{"formula": "AlInO6Sc2", "sg": "P-6m2, No. 187", "xc": "SevenNet-l3i5 (machine-learned potential)", "incompressibility [GPa]": 168}
{"formula": "Ga2InN3", "sg": "P3m1, No. 156", "xc": "PBEsol", "calculated minimum direct band gap [eV]": 0.223}
{"formula": "AuO7SbV2", "sg": "C2, No. 5", "xc": "PBEsol", "calculated minimum direct band gap [eV]": 1.847}
{"formula": "RuWO5", "sg": "I4mm", "xc": "rSCAN", "density of states N(E) averaged over approximately EF ± 0.2 eV [states/eV per atom]": 0.362, "spin polarization near the Fermi level [%]": -39.43, "max. atomic spin moment ms [μ_B]": 0.995}
{"formula": "AuGaSeTe", "sg": "P3m1, No. 156", "case": "under 2 GPa pressure", "xc": "HSEsol", "calculated bandgap energy [eV]": 0.0}
{"formula": "P4PrRbV4", "sg": "P4/mmm, No. 123", "xc": "PBE", "V/N [Å^3/atom]": 19}
{"formula": "CdMnSe2", "sg": "R-3m, No. 166", "case": "uniaxial strain ε = +1.5% along [0001]", "xc": "PBE", "V/N [Å^3/atom]": 22}
{"formula": "WP", "sg": "P63/mmc", "case": "at 2.5 GPa, started as NiAs type", "xc": "RPBE", "remark": "doubtful: it includes the strain energy of another functional's geometry", "ΔH relative to the WC structure type [meV per atom]": 69.62}
{"formula": "CN2NbZr2", "sg": "Cm, No. 8", "case": "Cm ordering, 67% unlike pairs", "xc": "PBE", "remark": "doubtful: it includes the strain energy of another functional's geometry", "ΔE vs. Pm order [meV per atom]": 0.129}
{"formula": "Ru3HgC", "sg": "Pm-3m", "case": "-3% uniaxial strain along [110]", "xc": "rev-vdW-DF2", "density of states N(E) averaged over approximately EF ± 0.2 eV [states/eV per atom]": 1.324}
{"formula": "AuIn", "sg": "Pm-3m, No. 221", "xc": "PBE+D3", "V/N [Å^3/atom]": 21}
{"formula": "ordered GaTe0.5Se0.5", "sg": "P-3m1, No. 164", "case": "uniaxial strain ε = +1.5% along [1-100]", "xc": "MACE-MPA-0+D3(BJ) (machine-learned potential)", "V/N [Å^3/atom]": 27}
{"formula": "Cu2GaInO4", "sg": "P-3m1, No. 164", "xc": "GW (G₀W₀@PBEsol)", "calculated minimum direct band gap [eV]": 2.009}
{"formula": "TiTaNbN3", "sg": "Pmm2", "case": "+1% uniaxial strain along [001]", "xc": "PBEsol", "V/N [Å^3/atom]": 10}
{"formula": "cubic Na2O4W", "case": "uniaxial strain ε = -1.5% along [111]", "xc": "r2SCAN", "harmonic mean of the directional hole effective masses [m_e]": 4.618, "strain-induced change in total energy [meV per atom]": 0.749, "uniaxial tensile stress (negative in compression) [GPa]": -1.189}
{"formula": "ordered Ge0.25Si0.75O2", "sg": "C2, No. 5", "case": "uniaxial strain ε = -0.5% along [010]", "xc": "RPBE", "electron effective mass [m_e]": 0.66}
{"formula": "KLi2PS4", "sg": "I-42m, No. 121", "xc": "HSE06@PBE", "calculated minimum direct band gap [eV]": 3.590}
{"formula": "2H-SeZn", "experiment": "density 5.26 g/cm³ (wurtzite, 300 K), a = 4, c = 6.54 Å (hexagonal)", "xc": "PBEsol", "crystallographic density Dx [g/cm3]": 5.368, "avg. NN distance rNN [angstrom]": 2.438, "unit cell dimension a [angstrom]": 3.974, "c-axis lattice parameter [angstrom]": 6.530, "⟨dNN⟩ (Se site, 4-fold coordination) [angstrom]": 2.439}
{"formula": "MgScYO4", "sg": "Aem2", "case": "at 6 GPa", "xc": "PBE0", "calculated bandgap energy [eV]": 6.1}
{"formula": "epsilon-Lu2S3", "case": "uniaxial strain ε = +1% along [11-20]", "xc": "PBEsol", "V/N [Å^3/atom]": 23}
{"formula": "Y2ScGaN4", "sg": "R-3m", "xc": "PBE", "electron effective mass [m_e]": 0.33}
{"formula": "Co2Cu2InTl", "sg": "P-6m2, No. 187", "xc": "LDA", "N(EF) [states/eV per atom]": 0.858, "spin polarization near the Fermi level [%]": -46.02, "max. atomic spin moment ms [μ_B]": 1.159}
{"formula": "F3MnNa", "sg": "Pm-3m, No. 221", "xc": "PBE", "remark": "not the ground state", "modulus of rigidity (Hill average) [GPa]": 21.48, "Hill-averaged Young's modulus [GPa]": 57.92, "elastic constant C11 [GPa]": 112.6, "elastic constant C12 [GPa]": 39.15, "elastic constant C44 [GPa]": 14.77, "max. atomic spin moment ms [μ_B]": 4.170}
{"formula": "O6PbSnSr2", "sg": "Pmm2, No. 25", "xc": "PBEsol", "V/N [Å^3/atom]": 14}